First-principles data

With HSE06 hybrid DFT, we obtain for SrCaNBr in R-3m (on the lattice of SrCaNI) an average nearest-neighbor distance of 2.775 angstrom and a ⟨d⟩ from the Br site to its 6 NNs of 3.342 angstrom.
With DFT (PBEsol), we obtain for LiScNiGe in F$\bar{4}$3m (same cell size and shape as LiScNiSi) an average nearest-neighbor distance of 2.559 angstrom and a ⟨d⟩ from the Ge site to its 8 NNs of 2.559 angstrom.
Calculations on Ti$_2$Zn in P$\bar{6}$2m (same cell size and shape as Ti$_2$Al) with r2SCAN meta-GGA yield an average nearest-neighbor distance of 2.766 angstrom and a ⟨d⟩ from the Zn site to its 12 NNs of 2.836 angstrom.
With r²SCAN+rVV10, we obtain for SnMoS$_4$ in Cm (same cell size and shape as SnMoSe$_4$) an average nearest-neighbor distance of 2.462 angstrom and an average first-shell bond length around the S site of 2.512 angstrom.
Calculations on Mn$_3$Ge in I4/mmm (under biaxial strain of +1% in the (100) plane, other dimensions fixed) with DFT (PBEsol) (remark: not the ground state) yield an average nearest-neighbor distance of 2.520 angstrom, a shortest Mn–neighbor distance in the first coordination shell of 2.519 angstrom and a longest Mn bond length in the first coordination shell of 2.606 angstrom.
With DFT (PBEsol), we obtain for Ba2AlVO6 in Fm-3m (on the lattice of Sr2AlVO6) an average nearest-neighbor distance of 2.040 angstrom and a ⟨d⟩ from the Ba site to its 12 NNs of 2.679 angstrom.
With DFT (PBEsol), we obtain for SnCGe$_2$ in P$\bar{4}$m2 (same cell size and shape as SnSiGe$_2$) an average nearest-neighbor distance of 2.427 angstrom and a ⟨d⟩ from the C site to its 4 NNs of 2.315 angstrom.
With r2SCAN meta-GGA, we obtain for Zr$_2$AgSi in P4/mmm (same cell size and shape as Zr$_2$AgAl) an average nearest-neighbor distance of 2.912 angstrom and a ⟨d⟩ from the Si site to its 12 NNs of 2.928 angstrom.
With HSE06 hybrid DFT, we obtain for MgHg$_2$ZnSe$_4$ in R3m (same cell size and shape as MgHg$_2$ZnS$_4$) an average nearest-neighbor distance of 2.448 angstrom and a ⟨d⟩ from the Se site to its 4 NNs of 2.487 angstrom.
With r2SCAN meta-GGA, we obtain for CrB$_4$ in Immm (uniaxial strain ∥ [100]: +1.6%, transverse dimensions constant) an average nearest-neighbor distance of 1.801 angstrom, a shortest B–neighbor distance in the first coordination shell of 1.729 angstrom and a longest B bond length in the first coordination shell of 1.864 angstrom.
Calculations on PtRhCu2 in Cmmm (on the lattice of PtAgCu2) with r2SCAN meta-GGA yield an average nearest-neighbor distance of 2.639 angstrom and a ⟨d⟩ from the Rh site to its 12 NNs of 2.704 angstrom.
With r2SCAN meta-GGA, we obtain for A15 V$_3$Sn (under biaxial strain of +1% in the (001) plane, other dimensions fixed) an average nearest-neighbor distance of 2.544 angstrom, a shortest Sn–neighbor distance in the first coordination shell of 2.770 angstrom and a longest Sn bond length in the first coordination shell of 2.781 angstrom.
Calculations on AgAl6 in C2/m (on the lattice of CuAl6) with r2SCAN meta-GGA yield an average nearest-neighbor distance of 2.749 angstrom and a ⟨d⟩ from the Ag site to its 12 NNs of 2.787 angstrom.
With r2SCAN meta-GGA, we obtain for Li$_6$ZrSn in Amm2 (same cell size and shape as Mg$_6$ZrSn) an average nearest-neighbor distance of 3.022 angstrom and a ⟨d⟩ from the Li site to its 12 NNs of 3.162 angstrom.
Calculations on CaCu in Cmcm (same cell size and shape as CaAu) with r2SCAN meta-GGA yield an average nearest-neighbor distance of 2.762 angstrom and a ⟨d⟩ from the Cu site to its 9 NNs of 3.013 angstrom.
Calculations on NbVF$_6$ in I4/mmm (uniaxial strain ∥ [110]: +1%, transverse dimensions constant) with DFT (PBEsol) yield an average nearest-neighbor distance of 1.987 angstrom, a shortest Nb–neighbor distance in the first coordination shell of 1.984 angstrom and a longest Nb bond length in the first coordination shell of 2.020 angstrom.
With r2SCAN meta-GGA, we obtain for B4N2PAs in R3m (+2.4% uniaxial strain along [11-20], other dimensions held) an average nearest-neighbor distance of 1.708 angstrom, a shortest As–neighbor distance in the first coordination shell of 1.914 angstrom and a longest As bond length in the first coordination shell of 2.057 angstrom.
Calculations on LaCO3F in P-62m (+1.2% shear strain between [0001] and [11-20]) with r2SCAN meta-GGA yield an average nearest-neighbor distance of 1.654 angstrom, a shortest F–neighbor distance in the first coordination shell of 2.373 angstrom and a longest F bond length in the first coordination shell of 2.666 angstrom.
With r2SCAN meta-GGA, we obtain for CoAl$_3$ in Cmcm (same cell size and shape as AgAl$_3$) an average nearest-neighbor distance of 2.686 angstrom and a ⟨d⟩ from the Co site to its 12 NNs of 2.810 angstrom.
With r2SCAN meta-GGA, we obtain for RuNiZn$_2$ in P4/mmm (same cell size and shape as FeNiZn$_2$) an average nearest-neighbor distance of 2.507 angstrom and a ⟨d⟩ from the Ru site to its 12 NNs of 2.642 angstrom.
Calculations on Mg$_3$Cu$_4$Al in P4/mmm (same cell size and shape as Mg$_3$Rh$_4$Al) with r2SCAN meta-GGA yield an average nearest-neighbor distance of 2.621 angstrom and an average first-shell bond length around the Cu site of 2.753 angstrom.
With DFT (PBEsol), we obtain for CdSnSeTe in R$\bar{3}$m (same cell size and shape as PbSnSeTe) an average nearest-neighbor distance of 3.056 angstrom and a ⟨d⟩ from the Cd site to its 6 NNs of 3.044 angstrom.
Calculations on HgCdSe2 in P3m1 (on the lattice of HgZnSe2) with r2SCAN meta-GGA yield an average nearest-neighbor distance of 2.562 angstrom and a ⟨d⟩ from the Cd site to its 4 NNs of 2.558 angstrom.
Calculations on CaTiV$_2$O$_8$ in I$\bar{4}$m2 (same cell size and shape as CaZrV$_2$O$_8$) with r2SCAN meta-GGA yield an average nearest-neighbor distance of 1.809 angstrom and a ⟨d⟩ from the Ti site to its 8 NNs of 2.196 angstrom.